Compound  Space group  System  Method  Volume [Å³/atom]
CuGaNi₂  P4/mmm  -  r2SCAN meta-GGA  11.3
CaNiSi₂  P6₃/mmc  ε_[0001] = +2%, uniaxial  DFT (PBEsol)  17.1